{"compound": "In2Pt3NiY2", "space_group": "#156", "method": "r²SCAN", "n(Y 4d) per atom summed over filled states": 2.0, "DOS-weighted average of E − EF over occupied Y 4d states [eV]": -2.74, "n(Ni 3d) per atom summed over filled states": 8.9, "DOS-weighted average of E − EF over occupied Ni 3d states [eV]": -1.34, "n(Pt 5d) per atom summed over filled states": 9.0, "DOS-weighted average of E − EF over occupied Pt 5d states [eV]": -3.32}
{"compound": "alpha-strontium metasilicate", "method": "r²SCAN", "n(Si 3p) per atom summed over filled states": 0.9, "normalized first moment of the occupied Si 3p projected density of states about the VBM [eV]": -3.73, "n(O 2p) per atom summed over filled states": 5.2, "normalized first moment of the occupied O 2p projected density of states about the VBM [eV]": -2.01}